Simulation summary

With transition-state theory on HSE06-D3(BJ)//r2SCAN+rVV10, we obtain for the reaction O-W(NtBu)2(NMe2)* + H2O2 → O-W(NtBu)2(OOH)* + HNMe2 (co-reactant's ligand exchange; following O-H* + W(NtBu)2(NMe2)2 → O-W(NtBu)2(NMe2)* + HNMe2; the grafted W is bonded to one O of the surface) on α-cristobalite SiO2(101) with 4.9 single silanols per nm² (1.63 nm² cell) (remark: r2SCAN+rVV10 missed its lab check on barriers; the products lie above the transition state) a log10(k/s⁻¹) from the adsorbed state at 300 °C of 6.6 and a log10(k/s⁻¹) from the adsorbed state at 400 °C of 7.4.